Simulation summary

Q: What does HSE06-D3//r2SCAN+rVV10 give for HfCl4 adsorbed on chlorinated α-Al2O3(0001), with 5.1 terminal Cl and 5.1 bridging OH per nm² (coverage 0.73 per nm², intact) (remark: not checked against measurements)?
A: The adsorption energy E_ads (negative = exothermic) is -0.51 eV.

Q: What does ωB97M-V//r2SCAN+rVV10 give for N2 precursor or reactant on a dried a-SiO2 film surface with strained, exposed Si and 1.4 free OH/nm² (coverage 0.69 per nm², intact) (remark: the same calculation in r2SCAN+rVV10 missed its lab check; one small patch, and a learned potential made the glass; the surface is metastable, as it has a lower form)?
A: The adsorption energy E_ads (negative = exothermic) is -0.21 eV.

Task: estimate the ωB97M-V//r2SCAN+rVV10 result for HCOOH adsorption on Si(100)-2×1 with a single Cl on each atom of every dimer (coverage 0.85 per nm², intact) (remark: not checked against measurements; at best metastable, as a reacted form is lower in r2SCAN+rVV10).
Answer: adsorption energy E_ads (negative = exothermic) -0.22 eV

Task: estimate the rev-vdW-DF2 result for the CH2CHI/Cu(111) adsorption system (remark: this method missed its lab check).
Answer: E_ads (negative if bound) -0.58 eV and formation energy referenced to gas-phase CH4, HI and H2 2.29 eV

Q: What does RPBE//rev-vdW-DF2 give for adsorbed TaI5 on Si-terminated TaSi2(10-12) (remark: the same calculation in rev-vdW-DF2 missed its lab check; some starts fell apart, so it may be short-lived)?
A: The E_ads (negative if bound) is -0.81 eV and the formation energy E_f with respect to solid tantalum and gaseous HI and H2 is -3.96 eV.

Task: estimate the rev-vdW-DF2 result for MoF3/MoSi2(110) (tetragonal phase, Mo/Si-terminated) (remark: this method missed its lab check).
Answer: E_ads (negative if bound) -4.01 eV and formation energy E_f with respect to solid molybdenum and gaseous HF and H2 -2.50 eV

Q: What does RPBE-D3//r2SCAN+rVV10 give for EtOH adsorbed on fluorinated monoclinic ZrO2(-111), with 18.0 F per nm² (coverage 0.75 per nm², intact) (remark: not checked against measurements; the surface is metastable, as it has a lower form; a bond of the surface opens)?
A: The adsorption energy E_ads (negative = exothermic) is -0.98 eV.

Task: estimate the r2SCAN+rVV10 result for adsorbed TaF5 on bare Ru(0001) (coverage 0.99 per nm², intact) (remark: this method missed its lab check; counts from the monomer, though the vapour can be largely dimers).
Answer: adsorption energy E_ads (negative = exothermic) -1.39 eV

Q: What does RPBE-D3//r2SCAN+rVV10 give for adsorbed GeCl4 on hydroxylated anatase-TiO2(001), 4.7 terminal OH/nm² (coverage 0.78 per nm², intact) (remark: not checked against measurements; the real surface's reconstruction is left out)?
A: The adsorption energy E_ads (negative = exothermic) is -0.51 eV.

Q: What does r2SCAN+rVV10 give for atomic F on m-HfO2(001) with 7.6 bridging OH per nm² (hydroxylated surface) (coverage 0.95 per nm²) (remark: not checked against measurements; a bond of the surface opens)?
A: The adsorption energy E_ads (negative = exothermic) is -2.74 eV and the ΔE_ads relative to ½ F2(g) is -1.87 eV.

Q: What does HSE06-D3//r2SCAN+rVV10 give for Si2Cl6 adsorbed on 4H-SiC(0001), with one H on each top Si atom (coverage 1.02 per nm², intact) (remark: not checked against measurements)?
A: The adsorption energy E_ads (negative = exothermic) is -0.58 eV.

Task: estimate the RPBE result for O adatom on a bare TiN(100) slab (coverage 0.86 per nm²) (remark: the same calculation in r2SCAN+rVV10 missed its lab check; a bond of the surface opens).
Answer: adsorption energy E_ads (negative = exothermic) -5.82 eV and ΔE_ads relative to ½ O2(g) -2.92 eV

Task: estimate the RPBE//rev-vdW-DF2 result for CH3OH on F-precovered Ir(111) (11.6 F/nm²) (1.03 nm² cell) (remark: the same calculation in rev-vdW-DF2 missed its lab check on clean surfaces).
Answer: E_ads (negative if bound) -0.95 eV and adsorption energy penalty vs. the clean surface (positive = weaker binding) -0.91 eV

Task: estimate the r2SCAN+rVV10//rev-vdW-DF2 result for the Al(CH3)Br2/Mo(111) adsorption system (remark: the same calculation in rev-vdW-DF2 missed its lab check).
Answer: E_ads (negative if bound) -4.21 eV and energy of formation from Al(s), HBr(g), CH4(g) and H2(g) -5.75 eV

Q: What does r2SCAN+rVV10 give for acetone adsorbed on bare NiAl(110) (coverage 1.08 per nm², intact) (remark: this method missed its lab check)?
A: The adsorption energy E_ads (negative = exothermic) is -0.91 eV.

Q: What does r2SCAN+rVV10//rev-vdW-DF2 give for CH3OH on Cl-precovered Rh(111) (6.0 Cl/nm²) (1.01 nm² cell) (remark: the same calculation in rev-vdW-DF2 missed its lab check on clean surfaces; the slab's lower magnetic state isn't used)?
A: The E_ads (negative if bound) is -0.95 eV and the adsorption energy penalty vs. the clean surface (positive = weaker binding) is -0.13 eV.